r2SCAN+rVV10 gives Hf substituting for Mn in Heusler Co2MnGa (Fm-3m) (12.5% Hf) a density of electronic states g(E) within roughly 0.4 eV on either side of the Fermi level of 0.715 states/eV per atom, a spin polarisation of the electronic states near the Fermi level of 14.05 %, a net spin magnetisation per cell of 31.48 μ_B and a maximum site-projected spin moment of 3.067 μ_B. r2SCAN predicts that a (0001)-oriented surface of hexagonal TaSn₂ (P6₂22) (12.3 Å thick film) has an average distance from each atom to its closest neighbor of 2.826 Å, an extent of the slab's atomic coordinates along the surface normal of 10.33 Å and a shortest nearest-neighbor distance of 2.739 Å.